First-principles data

| Formula | Case | Method | Result |
|---|---|---|---|
| product complex for the gas-phase silylation reaction NbBr5 + Si2Cl6 → Nb(SiCl3)Br4 + SiBrCl3 | multiplicity = 1 | ωB97X-D3(BJ) | distance between the Si and Br atoms that become bonded in the reaction 2.19 Å; silicon-bromine bond order from Mayer analysis for the bond that the reaction forms 1.18 |
| activated complex through which ScBr3 and SiH2I2 exchange ligands in the gas phase to form ScBr2I and SiH2BrI | on the singlet potential energy surface | ωB97X-D3(BJ) | r(Si–Br) for the bond being formed 2.56 Å; MBO of the forming Si–Br bond 0.59 |